Calculated properties

According to a tunnelling model on HSE06 + spin-orbit coupling, the As-for-Si substitution at plane 2, site 1 (4-fold coordinated by Si) in a-Ni₀.₅₀Si₀.₅₀-on-Si contact sample 3 has a log base 10 of the area-specific contact resistance in Ω cm² of -9.22.
According to a tunnelling model on r²SCAN (VASP, relaxed), interstitial Ga in the amorphous film of an a-Ti₀.₅₀Si₀.₅₀/Si contact (site 1, 2 Ti and 8 Si neighbors, sample 10) has a log base 10 of the area-specific contact resistance in Ω cm² of -8.57.